First-principles data

MgZr3P4 (No. 13) was studied in DFT-r2SCAN, where its 400–700 nm absorption cross section per volume of a sphere in water in the small-particle limit equals 14 μm²/μm³ and its 700–1350 nm absorption cross section per volume of a sphere in water in the small-particle limit equals 10 μm²/μm³. Within DFT-r2SCAN, Gd2Ni2In (Cmmm) is found to have a volume of 20.7 Å^3/atom. Within DFT-r2SCAN, ScHfIr (No. 62) is found to have an interband part of Im ε(ω) at a photon energy of 0.5 eV of 54, an interband part of Im ε(ω) at a photon energy of 0.75 eV of 29, an interband part of Im ε(ω) at a photon energy of 1 eV of 20, an interband part of Im ε(ω) at a photon energy of 1.25 eV of 18, an interband part of Im ε(ω) at a photon energy of 1.5 eV of 18 and an interband part of Im ε(ω) at a photon energy of 2 eV of 17. Within DFT-r2SCAN, YPdAsO (No. 129) is found to have an Y 4d orbital occupancy per atom of 1.4, a mean energy of the filled yttrium 4d states measured from the Fermi level of -4.59 eV, a Pd 4d orbital occupancy per atom of 9.1, a mean energy of the filled palladium 4d states measured from the Fermi level of -3.94 eV, an As 4s orbital occupancy per atom of 1.6 and a mean energy of the filled arsenic 4s states measured from the Fermi level of -11.78 eV. Li13Si4 (No. 55) was studied in DFT-r2SCAN, where its distance between nearest silicon atoms equals 2.37 Å, its NN Li–Si separation equals 2.50 Å and its distance between nearest lithium atoms equals 2.52 Å. Within DFT-r2SCAN, Ca3MgAl (No. 63) is found to have a formation energy of -0.13 eV per atom. Within DFT-r2SCAN, Ba2PdAuAl4 (No. 38) is found to have an elastic stiffness C44 of 17.9 GPa, an elastic stiffness C55 of 21.8 GPa and an elastic stiffness C66 of 49.1 GPa. Within r2SCAN+U+rVV10, TlAgFeBr4 (No. 82) is found to have an effective mass of electrons in the (001) plane of 42 m0 and an effective mass of electrons along the crystallographic c axis of 42 m0. Li2CeAlH8 (P-1) was studied in DFT-r2SCAN, where its valence-band separation Ev1 − Ev2 within the VBM spin channel equals 0.97 eV and its energy separation between the spin-up and spin-down valence-band maxima equals 0.99 eV. Within r2SCAN+rVV10 shifted to the HSE06 gap, Na2Al2Se3S (C2) is found to have a n(0) of 2.11, an electronic dielectric constant of 4.43, a refractive index at a wavelength of 589 nm of 2.19, a zero-frequency electronic birefringence Δn(0) of 0.055, a birefringence value (Δn) at λ = 589 nm of 0.057 and an Abbe number (νd) of 19. Within r2SCAN shifted to the HSE06 gap + SOC, Sr8Bi4OF2 (No. 139) is found to have a theoretical energy difference ΔE (absorption onset minus band gap) of 0.19 eV, an optical absorption edge at 10 μm⁻¹ (direct transitions only) of 2.01 eV, a coefficient of direct absorption for 589 nm light of 12 per μm and a maximum theoretical PV efficiency for a 0.5-micrometer-thick absorber (direct absorption only) of 25.5 %. Within DFT-r2SCAN, Pd8Ga2Sn (No. 12) is found to have an ε1 at 633 nm of -6.4 and an imaginary permittivity ε″ at 633 nm of 16.